Computed values

D019 InTi3 (space group No. 194), substitutional Ta on the Ti site, substituted fraction x = 1/18 by hybrid DFT (HSE06) => DOS near E_F (about ±0.4 eV) 0.598 states/eV per atom
C15 YbFe2 (space group Fd-3m) by DFT (PBEsol) => a-axis lattice constant 6.978 Å; vs lab value: a = 7.244 Å (C15 Laves, X-ray diffraction)
H2CuFe2As2O10 (space group No. 2), neutral vacancy on the O sublattice (next to 1 H), pure-element reservoirs, 34-atom supercell by DFT (r2SCAN) (remark: not the ground state) => formation enthalpy 3.58 eV
VP2O7 (space group No. 15), substitutional Ta on the vanadium site, substituted fraction x = 1/4 by r2SCANh (remark: doubtful) => calculated largest gap near E_F 1.731 eV
Mn2SCl2 (space group No. 12) by PBEsol+DMFT => largest persistent d-electron local moment in the paramagnet 4.831 μB, largest instantaneous d-shell magnetic moment 4.848 μB
Ni11AsSi4 (space group No. 40), far configuration by DFT (LDA) => DOS near E_F (about ±0.4 eV) 0.661 states/eV per atom
AuPtCa2 (space group No. 38), substitutional La on the Ca site (next to 4 Au and 3 Pt), substituted fraction x = 1/12 by DFT (r2SCAN) => energy of substitution -0.39 eV
Sr2MgAu (space group P4/mmm) by DFT (PBEsol) (remark: without LO-TO splitting) => top zone-centre optical mode 161 cm⁻¹
Rb4Zn2PbSn (space group Amm2), neutral Sn vacancy, 32-atom cell by DFT (LDA) => calculated energy separation between the highest filled and lowest empty states 0.073 eV
AlIn5P3As3 (space group No. 1), substitutional Sb on the P site (site 3 of 3), substituted fraction x = 1/6 by DFT (r2SCAN) => energy of substitution 0.76 eV
W2TiSi2C5 (space group P3m1), neutral Si vacancy (site 2 of 2), 40-atom cell by DFT (PBEsol) => DOS near E_F (about ±0.4 eV) 0.360 states/eV per atom
TeOSe (space group P21/m), Sb substituting for Se, 1 in 8 by mTASK => net spin magnetisation per cell 0.995 μB, maximum atom-resolved spin moment 0.357 μB
Ru2SrBaTe2O12 (space group No. 5) by DFT (PBEsol) => longitudinal acoustic velocity (polycrystalline average) 5.226 km/s, transverse acoustic velocity v_T in polycrystalline form 2.699 km/s, Debye temperature derived from elastic moduli 367.2 K
Al2C (space group P-3m1), (11-20) surface, 7.7 Å film by DFT (PBEsol) => surface energy per unit area 2.04 J/m²
TaTi2Si6 (001) surface (space group No. 21), 6.5 Å thick film by DFT (r2SCAN) => surface energy per unit area 2.11 J/m²
antiperovskite SnBa3O (space group No. 221), substitutional Ge on the Sn site, substituted fraction x = 1/7 by DFT (r2SCAN) => a-axis lattice constant 5.456 Å, average nearest-neighbor distance at the 12-coordinate dopant site 3.827 Å, relative variation of the volume per atom -0.684 %
TaBaO3 (space group No. 221) by hybrid DFT (HSE06) => cell volume per atom 13.6 Å³ per atom
Ga2Ni2LaMg (space group No. 164) by optPBE-vdW => DOS near E_F (about ±0.4 eV) 0.636 states/eV per atom
Cr5S8 (space group No. 12), substitutional O on the S site (site 2 of 3), substituted fraction x = 1/16 by DFT (r2SCAN) (remark: not the ground state) => a-axis lattice constant 11.21 Å, lattice parameter b 6.828 Å, c 8.013 Å, average nearest-neighbor distance at the 3-coordinate dopant site 1.934 Å, relative variation of the volume per atom -1.508 %
Sr4CaAl9 (space group R-3m), neutral O interstitial, 28-atom cell, from the pure elements by SCAN+rVV10 (remark: doubtful: it includes the strain energy of another functional's geometry) => formation enthalpy -4.89 eV
Ga5Al3AsSb7 (space group Pmm2), Cd substituting for Al (site 2 of 3), 1 in 6 by LAK (remark: doubtful: it includes the strain energy of another functional's geometry) => energy of substitution 0.84 eV
Cu3Au (space group No. 47), neutral Au on the Cu site (next to 4 Au and 8 Cu), 32 atoms per supercell by DFT (PBEsol) => DOS near E_F (about ±0.4 eV) 0.294 states/eV per atom
WMo2Se4Te2, Bi substituting for Se (site 2 of 4) in a sheet, 1 in 12 by optB86b-vdW => net spin magnetisation per cell 0.955 μB, maximum atom-resolved spin moment 0.247 μB
chromium selenide bromide (space group No. 156), two-dimensional structure, thickness 1 layer by rVV10 (remark: doubtful) => electron affinity (EA) 4.17 eV